First-principles data

CsNaZnBr4 in P21/m / r²SCAN+rVV10 / heat of formation: -1.56 eV per atom